DFT results

Within r2SCAN, Ba2AuIn2 [No. 38] is found to have an ε′(633 nm) of -2.4 and an imaginary part of the dielectric function at 633 nm of 11.
KMoO3F [No. 11] was studied in r2SCAN, where its main component Vzz of the EFG tensor at K equals -1.30 ×10²¹ V/m², its (Vxx − Vyy)/Vzz at the K site equals 0.40, its unsigned quadrupole coupling constant (QCC) of K equals 1.90 MHz, its position of the highest-frequency peak in the potassium NQR spectrum equals 0.975 MHz, its main component Vzz of the EFG tensor at Mo equals -11.6 ×10²¹ V/m² and its (Vxx − Vyy)/Vzz at the Mo site equals 0.43.
ordered ScGa0.5Al0.5 [No. 51] was studied in r2SCAN, where its R at λ = 450 nm equals 57 %, its R at λ = 550 nm equals 59 %, its R at λ = 633 nm equals 61 % and its R at λ = 650 nm equals 61 %.
Within r2SCAN, Sr3Zn2In4 [No. 12] is found to have a Zn 3d orbital occupancy per atom of 10, an occupied Zn 3d band center relative to the Fermi level of -7.24 eV, an In 5s orbital occupancy per atom of 1.5, an occupied In 5s band center relative to the Fermi level of -5.44 eV, an In 5p orbital occupancy per atom of 2.9 and an occupied In 5p band center relative to the Fermi level of -1.74 eV.